Formula & Space group & Functional & T_c (isotropic Migdal–Eliashberg) [K] \\
\hline
Cu3AsS4 & No. 215 & isotropic Eliashberg theory in r²SCAN & 0.0 \\
CaPdSi & No. 14 & isotropic Eliashberg theory in r²SCAN & 1.3 \\